DFT results

We ran r2SCAN+rVV10 and HSE06 on Sr2VS4 [P21/m] and found that its vibrational frequency with the highest IR intensity is 444 cm^-1, its integrated IR intensity (strongest peak) is 600 km/mol, its IR intensity summed over all modes is 2779 km/mol and its highest polar LO phonon frequency is 501 cm^-1. We ran r2SCAN+U on Ba2LuFeO6 [Fm-3m] and found that its V/N is 13.5 Å3/atom.